DFT results

When a 2D sheet of AlGaIn4Se6 is calculated with PET-OMat-S+D3(BJ) (machine-learned potential) (remark: doubtful: the cell and its end members may not have kept one structure), the mixing enthalpy ΔH_mix with respect to AlGa5Se6 and AlIn5Se6 in the same 2D structure is -1.565 meV per atom.
We ran LAK on a 2D sheet of AlGa2In3Se6 (remark: doubtful: it includes the strain energy of another functional's geometry) and found that its mixing enthalpy ΔH_mix with respect to AlGa5Se6 and AlIn5Se6 in the same 2D structure is 7 meV per atom.